DFT results

DFT (PBEsol) run on ordered ZnSe0.625Te0.375 (#156) finished: θD from elastic constants = 248.2 K
HSEsol run on intermetallic YPdAu4 (#160) finished: theoretical E_gap = 0.00 eV
hybrid DFT (HSE06) run on CSi4 (#44) finished: electronic DOS in a window of about ±0.2 eV centered on the Fermi energy = 0.027 states/eV per atom
DFT (r2SCAN) run on SnHfO3 (R3m), -1.5% biaxial strain in the (0001) plane finished: lowest zone-center optical phonon frequency (negative if imaginary) = 136.9 cm^-1, average electronic part of the relative permittivity = 5.216, static refractive index n(0) averaged over directions = 2.284, optical anisotropy Δn (ne − no) = -0.081